Calculated properties

r2SCAN+U run on NiSiO3 [C2/c] finished: ⟨q_Bader⟩(Ni) = 1.38 e, ⟨q_Bader⟩(Si) = 3.33 e, ⟨q_Bader⟩(O) = -1.57 e
r2SCAN meta-GGA run on orthorhombic La3PtN [Pnma] finished: N_5d(EF) of La in states/(eV·La atom) = 1.00, N_4f(EF) of La in states/(eV·La atom) = 0.081, N_5d(EF) of Pt in states/(eV·Pt atom) = 0.19, N_2p(EF) of N in states/(eV·N atom) = 0.069
r2SCAN+U+rVV10 run on monoclinic AgCu2Br6 [C2/c] finished: ħω_p = 0.95 eV, root mean square (RMS) electron velocity on the Fermi surface = 1.37 ×10⁵ m/s, ρλ = 81.6 ×10⁻¹⁶ Ω m², plasma frequency along the direction where it is lowest = 0.60 eV, ωp,max = 1.32 eV, resistivity × MFP along the best axis = 47.1 ×10⁻¹⁶ Ω m²
r2SCAN meta-GGA run on orthorhombic RhZn3 [Pmmn] finished: electric field gradient Vzz at Rh = -1.23 ×10²¹ V/m², asymmetry parameter η of the Rh EFG tensor = 0.98